Calculated properties

## MgCdTe<sub>2</sub> [P4/mmm], SL with (m, n) = (1, 1)
r2SCAN meta-GGA results
remark: doubtful: two programs disagree under PBEsol
extinction coefficient at 193 nm: 2.311

## SrCaTi<sub>2</sub>O<sub>6</sub> [P4/mmm], SL with (m, n) = (1, 1)
HSE06 hybrid DFT results
remark: doubtful: two programs disagree under PBEsol
extinction coefficient at 193 nm: 1.495